r2SCAN+D3(BJ)+SOC predicts that ZrScPd<sub>4</sub>Zn<sub>6</sub> (space group I4mm, #107) (remark: doubtful: it includes the strain energy of another functional's geometry) has a mixing energy relative to ScPd<sub>2</sub>Zn<sub>3</sub> and ZrPd<sub>2</sub>Zn<sub>3</sub> in the P4mm structure of 10.38 meV/atom.